First-principles data

- C15 ZrMo₂ [#227], Hf_{Zr}, on 1 of 8 sublattice sites: DFT-PBE energy of substitution -0.10 eV
- LaB₅C [#99], Si_{C}, on 1 of 4 sublattice sites: SevenNet-l3i5 (machine-learned potential) energy of substitution 0.78 eV
- PbGe [#216], As_{Ge}, on 1 of 16 sublattice sites: DFT-PBE energy of substitution -0.24 eV
- ordered W₀.₅Mo₀.₅S₂ [#187], Nb_{W}, on 1 of 4 sublattice sites: PET-MAD-S 1.6+D3(BJ) (machine-learned potential) energy of substitution -0.96 eV
- rock-salt ScN [#225], Ta_{Sc}, on 1 of 16 sublattice sites: PBE+rVV10L (remark: doubtful: it includes the strain energy of another functional's geometry) energy of substitution 0.47 eV
- NaSnP [#36], Si_{P}, +1% biaxial strain in the (101̄0) plane (indexed on the ordered cell), 1 in 8: MACE-MPA-0 (machine-learned potential) energy of substitution 1.22 eV
- ordered Sr₀.₅Ca₀.₅O [#166], P_{O}, on 1 of 14 sublattice sites: DFT-r2SCAN energy of substitution 6.80 eV
- α-Mg₃Sb₂, Ga_{Mg} (7-fold site), on 1 of 27 sublattice sites: PET-OMAD-S+D3(BJ) (machine-learned potential) energy of substitution 0.65 eV
- Cd₅ZnS₅Se [#3], As_{S} (site 2 of 3), on 1 of 10 sublattice sites: DFT-PBEsol energy of substitution 2.09 eV
- BiSbSe2Br2 [P21/m], As substituting for Se (next to 3 Sb), 1 in 8: DFT (LDA) (remark: doubtful: it includes the strain energy of another functional's geometry) energy of substitution 1.43 eV
- ordered Sn₀.₂Si₀.₈C [#8], B_{C} (site 3 of 5), on 1 of 15 sublattice sites: MACE-MPA-0 (machine-learned potential) energy of substitution 0.94 eV
- Ba4Ta2O9 [P63/m], Sr substituting for Ba (site 3 of 3), 1 in 8: DFT-PBEsol energy of substitution -0.68 eV
- ordered Hf₀.₅Ti₀.₅N [#123], Cl_{N} (next to 4 Hf and 2 Ti), biaxial ε∥ = +2% on (001), doping level 1/16: PET-OMat-S (machine-learned potential) energy of substitution 4.95 eV
- ScGe₂SbTe₅ [#156], Sn_{Sb}, on 1 of 4 sublattice sites: DFT (LDA) (remark: doubtful: it includes the strain energy of another functional's geometry) energy of substitution -0.34 eV
- InAlSb2 [R3m], Hg substituting for In, 1 in 7: RPBE+D3 (remark: doubtful: it includes the strain energy of another functional's geometry) energy of substitution 1.08 eV
- RuB2 [Pmmn], Fe substituting for Ru, 1 in 8: WC (remark: doubtful: it includes the strain energy of another functional's geometry) energy of substitution 0.18 eV